Fe (space group Im-3m), no spin | r2SCAN+rVV10 | E_form: 1.03 eV per atom